[r²SCAN+rVV10] rhombohedral GeSe, nonmagnetic calculation: density ρ = 5.49 g/cm^3, cohesive energy per atom = 3.57 eV/atom; vs experiment: GeSe (Pnma): cohesive energy = 642 kJ/mol, or 3.33 eV per atom (heats of formation); GeSe (orthorhombic, Pnma): density = 5.6 g/cm³ (298 K)
[DFT-r2SCAN] MgGa₂N₂ (P6₃/mmc, No. 194): density ρ = 5.49 g/cm^3, signed distance to the hull of all other phases (positive above) = -5 meV/atom, cohesive energy per atom = 4.05 eV/atom
[r²SCAN+rVV10] Pb3CdS4 (C2/m): shear modulus G = 27 GPa, elastic modulus (E) = 71 GPa
[DFT-r2SCAN] TlInS₂ (0001) surface (R3̄m, No. 166) (remark: may be polar): surface energy = 0.63 J m⁻²
[r²SCAN+rVV10] Sc₂O₂Te (P2₁/m, No. 11): total magnetic moment per atom = 0.00 μB per atom
[DFT (LDA)] ScHf₈TiN₁₂ (011) surface (C2/m, No. 12): surface energy = 2.00 J m⁻²
[r²SCAN+rVV10] CsPt₄Ge₃ (P4/mmm, No. 123): bulk modulus = 69 GPa
[DFT-r2SCAN] Hf₃Ni₂Ge₃ (Cmcm, No. 63): total magnetic moment per atom = 0.00 μB per atom
[DFT-r2SCAN] SrCaLaCu₂ZnSi₃ (P6₃mc, No. 186): volume = 21.7 Å^3/atom
[DFT-r2SCAN] CaHf₂B₆ (P6/mmm, No. 191): total magnetic moment per atom = 0.00 μB per atom
[r²SCAN+D4] GaTa₅₂Se₂₇ (P1, No. 1): volume = 20.2 Å^3/atom
[DFT-r2SCAN] CaB2C2 (P4/mbm), (001) surface: surface energy = 1.33 J m⁻²
[DFT-r2SCAN] La₅Th₃Ge₆ (31̄2̄1) surface (R3, No. 146): surface energy = 1.08 J m⁻²
[DFT-r2SCAN] PbY2O2 (I4/mmm): computed E_gap = 0.00 eV
[DFT-r2SCAN] Ba₂LuZrHO₅ (Pmma, No. 51): computed E_gap = 4.12 eV
[r²SCAN+U] tetragonal spinel NiCr₂O₄: density ρ = 5.21 g/cm^3, signed distance to the hull of all other phases (positive above) = 23 meV/atom; vs experiment: NiCr2O4 (spinel, Fd-3m): density = 5.27 g/cm³
[DFT-r2SCAN] LiAg₂₃RuSb₇O₃₂ (100) surface (C2, No. 5): IP = 5.15 eV
[derived from HSE06, and from a hydrogen-like model (on r²SCAN's band mass), and from the study of a defect (r²SCAN, against HSE06's band edges)] Cd₅SeS₄ (I4/m, No. 87), substitutional chlorine impurity at the sulfur site: formation energy of the ionized donor at the CBM = -0.50 eV
[r²SCAN+rVV10] Na₂Ba₄C₁₂H₇ (P3m1, No. 156): E_f = -0.29 eV/atom
[band alignment in G0W0 (on r²SCAN's bands)] Rb2LiAlAs2 (Ibam), (010) surface: E_vac − E_VBM at the G0W0 level = 2.46 eV, G0W0 electron affinity = -0.15 eV
[r²SCAN+rVV10] Hf₃SnS₈ (P3̄m1, No. 164): shear modulus G = 24 GPa, elastic modulus (E) = 58 GPa
[r²SCAN+rVV10] SnNb7S16 (Pmma): total magnetic moment per atom = 0.00 μB per atom
[DFT-r2SCAN] K₂ZnZrSeS₃ (Cm, No. 8): total magnetic moment per atom = 0.00 μB per atom
[DFT-r2SCAN] Mn₃Ta₇O₂₀ (Cmmm, No. 65): E_f = -2.87 eV/atom